First-principles data

HSE06 predicts that Cr incorporated on the Al sublattice (Cr_Al) in w-aluminium nitride (q = 0, S = 3/2, approximate Cs symmetry) has a total aluminum spin population of 0.09 electrons, a total chromium spin population of 2.80 electrons and a total nitrogen spin population of 0.11 electrons. r²SCAN on HSE06 geometries gives Mg incorporated on the Al sublattice (Mg_Al) in θ-aluminum(III) oxide in C2/m (0 charge state, spin-1/2, at the Al site with 6 O neighbors at an average distance of 1.93 Å, near-C1 symmetry) (remark: HSE06, which gave the structure, may spread the hole too far) a total aluminum spin population of -0.02 electrons, a total magnesium spin population of 0.00 electrons and a total oxygen spin population of 1.02 electrons. DD-PBE0 on HSE06 geometries gives Al on La's site next to N on O's site in hexagonal La2O3 in P-3m1 (charge 0, spin 1/2, on the O site with 6 La at a mean 2.73 Å, about Cs symmetry) (remark: this charge is never the stable one) a total aluminum spin population of 0.00 electrons, a total lanthanum spin population of 0.05 electrons, a total nitrogen spin population of 0.88 electrons and a total oxygen spin population of 0.07 electrons. r²SCAN on HSE06 geometries predicts that a H–Al defect pair (Hᵢ–Al_Y) in C-type yttrium sesquioxide (+2 charge state, spin-1/2, at the Y site with 6 O neighbors at an average distance of 2.28 Å, near-C1 symmetry) has a total aluminum spin population of -0.01 electrons, a total hydrogen spin population of 0.00 electrons, a total oxygen spin population of 1.03 electrons and a total yttrium spin population of -0.03 electrons.